Computed values

MgZnO2 (Pmc2₁) with 6.25% Nb substitution for Mg (1.3×10²¹ cm⁻³) (ordered-alloy model without spin-orbit coupling, periodic arrangement of neutral dopant atoms, undoped bulk r2SCAN cell dimensions) was studied in TASK on r²SCAN geometries (remark: the same calculation in HSE06 missed its lab check), where its EF relative to the VB edge equals 4.681 eV, its increase in the optical gap ΔEg,opt equals 0.908 eV, its m*_opt (electrons) equals 0.528 m_0 and its unscreened plasma frequency equals 1.86 eV.
Within DFT (r2SCAN), anatase TiO2:Sb (I41/amd) with Sb_Ti on 1.56% of Ti sites, 4.6×10²⁰ cm⁻³ (neutral dopants in a periodic supercell, undoped r2SCAN lattice parameters, without SOC) (remark: the same calculation in HSE06 missed its lab check) is found to have an EF relative to the VB edge of 2.810 eV, a m*_opt (electrons) of 0.788 m_0 and an unscreened plasma frequency of 0.894 eV.
Within TASK on r²SCAN geometries, Si3Ge:Sb (P-4m2, [Sb] = 1.9×10²⁰ cm⁻³, 0.521% of Si sites) (ordered alloy, periodic neutral dopants, site beside 2 Si and 2 Ge, undoped r2SCAN lattice, site symmetry mm2, no SOC) (remark: the same calculation in HSE06 missed its lab check; another form is close in energy, and other methods may prefer it; the sampled k-points may miss some valleys) is found to have an EF relative to the VB edge of 1.003 eV, a m*_opt (electrons) of 0.448 m_0 and an unscreened plasma frequency of 0.762 eV.
I-doped CdTe (F-43m, 4.5×10²⁰ cm⁻³, 3.12% of Te sites substituted) (non-SOC calculation, ordered array of charge-neutral dopants, undoped r2SCAN+rVV10 cell parameters) was studied in TASK on r²SCAN geometries (remark: the same calculation in HSE06 missed its lab check; the sampled k-points may miss some valleys), where its EF relative to the VB edge equals 2.844 eV, its increase in the optical gap ΔEg,opt equals 0.971 eV, its m*_opt (electrons) equals 0.399 m_0 and its unscreened plasma frequency equals 1.25 eV.
cubic SrTiO3 (Pm-3m) with W/(W+Ti) = 6.25% (1.0×10²¹ cm⁻³) (neutral dopants in a periodic supercell, undoped r2SCAN lattice parameters, without SOC) was studied in TASK on r²SCAN geometries (remark: the same calculation in HSE06 missed its lab check), where its EF relative to the VB edge equals 3.051 eV, its m*_opt (electrons) equals 0.783 m_0 and its unscreened plasma frequency equals 1.92 eV.
Within LAK on r²SCAN geometries, InGaZnO4 (R3m) with Re on 11.1% of the In sites (1.4×10²¹ cm⁻³) (crystal with Ga and Zn in separate layers, periodic array of neutral dopants, at the undoped r2SCAN lattice, no spin-orbit coupling) (remark: the same calculation in HSE06 missed its lab check) is found to have an EF relative to the VB edge of 3.261 eV, an increase in the optical gap ΔEg,opt of 1.292 eV, a m*_opt (electrons) of 0.497 m_0 and an unscreened plasma frequency of 1.95 eV.
Within DFT (r2SCAN), Zn2SnO4 (P4122) with Ta on 6.25% of the Sn sites (7.7×10²⁰ cm⁻³) (periodic array of neutral dopants, at the undoped r2SCAN lattice, no spin-orbit coupling) (remark: the same calculation in HSE06 missed its lab check) is found to have an EF relative to the VB edge of 3.014 eV, an increase in the optical gap ΔEg,opt of 1.004 eV, a m*_opt (electrons) of 0.407 m_0 and an unscreened plasma frequency of 1.62 eV.
Within LAK on r²SCAN geometries, α-Ga2O3 (R-3c) doped with Zr on 6.25% of the Ga sites (2.6×10²¹ cm⁻³) (neutral dopants in a periodic supercell, undoped r2SCAN lattice parameters, without SOC) (remark: the same calculation in HSE06 missed its lab check; the band is ill-defined, so it's taken as rigid; the Fermi level is uncertain; dopant states pin the Fermi level, so the carrier count is an estimate) is found to have an EF relative to the VB edge of 5.757 eV.
Te-doped AlSb (F-43m, 5.4×10²⁰ cm⁻³, 3.12% of Sb sites substituted) (non-SOC calculation, ordered array of charge-neutral dopants, undoped r2SCAN+rVV10 cell parameters) was studied in TASK on r²SCAN geometries (remark: the same calculation in HSE06 missed its lab check; the sampled k-points may miss some valleys), where its EF relative to the VB edge equals 2.252 eV, its m*_opt (electrons) equals 0.408 m_0 and its unscreened plasma frequency equals 1.34 eV.
MgZnO2 (Pmc2₁) with 6.25% Al substitution for Zn (1.3×10²¹ cm⁻³) (ordered-alloy model without spin-orbit coupling, periodic arrangement of neutral dopant atoms, undoped bulk r2SCAN cell dimensions) was studied in LAK on r²SCAN geometries (remark: the same calculation in HSE06 missed its lab check), where its EF relative to the VB edge equals 3.920 eV, its increase in the optical gap ΔEg,opt equals 1.078 eV, its m*_opt (electrons) equals 0.506 m_0 and its unscreened plasma frequency equals 1.90 eV.
MgZnO2 (space group 26, Pmc2₁) with an Al concentration of 6.6×10²⁰ cm⁻³ on Mg sites (3.12% of them) (ordered-alloy model without spin-orbit coupling, periodic arrangement of neutral dopant atoms, undoped bulk r2SCAN cell dimensions) was studied in LAK on r²SCAN geometries (remark: the same calculation in HSE06 missed its lab check), where its EF relative to the VB edge equals 3.553 eV, its increase in the optical gap ΔEg,opt equals 0.704 eV, its m*_opt (electrons) equals 0.442 m_0 and its unscreened plasma frequency equals 1.44 eV.
Within DFT (r2SCAN), Zn2SnO4 (P4122) doped with 1.5×10^21 cm^-3 Cl on O sites (3.12% substitution) (dopants neutral and periodically repeated, neighbours 3 Zn and 1 Sn, cell held at the undoped r2SCAN lattice, Wyckoff site symmetry 1, SOC off) (remark: the same calculation in HSE06 missed its lab check) is found to have an EF relative to the VB edge of 3.414 eV, an increase in the optical gap ΔEg,opt of 1.402 eV, a m*_opt (electrons) of 0.478 m_0 and an unscreened plasma frequency of 2.11 eV.
Within HSE06 on r²SCAN geometries, 2H-CdS (P6₃mc) doped with Br at 6.25% of the S sites (1.2×10²¹ Br per cm³) (non-SOC calculation, ordered array of charge-neutral dopants, undoped r2SCAN+rVV10 cell parameters) (remark: this method missed its lab check) is found to have an EF relative to the VB edge of 3.432 eV, an increase in the optical gap ΔEg,opt of 1.475 eV, a m*_opt (electrons) of 0.476 m_0 and an unscreened plasma frequency of 1.90 eV.
Hf_Zn-doped Zn2SnO4 (P4122) at 3.12% Zn-site occupancy, 7.7×10²⁰ cm⁻³ (neutral dopants periodically arranged on sites with 6-fold oxygen coordination, undoped lattice constants from r2SCAN, SOC omitted) was studied in DFT (r2SCAN) (remark: the same calculation in HSE06 missed its lab check), where its EF relative to the VB edge equals 3.332 eV, its increase in the optical gap ΔEg,opt equals 1.320 eV, its m*_opt (electrons) equals 0.478 m_0 and its unscreened plasma frequency equals 2.11 eV.
cubic SrTiO3 (Pm-3m) with Nb/(Nb+Ti) = 6.25% (1.0×10²¹ cm⁻³) (neutral dopants in a periodic supercell, undoped r2SCAN lattice parameters, without SOC) was studied in TASK on r²SCAN geometries (remark: the same calculation in HSE06 missed its lab check; forms that distort the whole host were lower), where its EF relative to the VB edge equals 2.960 eV, its m*_opt (electrons) equals 0.738 m_0 and its unscreened plasma frequency equals 1.40 eV.